According to r2SCAN+rVV10, SiMe4 adsorbed on fluorinated β-Ga2O3(010), with 2.9 terminal F and 8.7 bridging F per nm² (not dissociated, surface concentration 0.73E14 cm-2) (remark: the surface is metastable, as it has a lower form; a bond of the surface opens) has a min. d(C–Ga), adsorbate C to surface Ga of 2.14 Å and a largest change in silicon-carbon bond length on adsorption of 0.090 Å.